DFT results

According to GGA-PBE, ordered In₀.₂₅Ga₀.₇₅N in Pm (-1% strain applied along the [010] axis) has a lowest ω_opt(Γ) (< 0 if imaginary) of 101.1 1/cm.
At the GGA-PBE level, Bi₂SnZn in R3m shows a mean atomic volume of 36 Å^3/atom.